Simulation summary

Task: estimate the SCAN result for a nanosheet of ordered PtSe1.5Te0.5 (remark: doubtful).
Answer: ionization energy 4.7 eV

Task: estimate the r2SCAN meta-GGA result for a nanosheet of BN (P-6m2) (2L) (remark: doubtful).
Answer: ionization energy 6.1 eV

Task: estimate the DFT (PBEsol) result for Al2CaSi2 (11-20) (P-3m1) (t_film = 8.3 Å).
Answer: ionization energy 3.9 eV

Task: estimate the r2SCAN meta-GGA result for SnHfS4 (1 1 0) (Imma) (t_film = 7.8 Å).
Answer: ionization energy 6.4 eV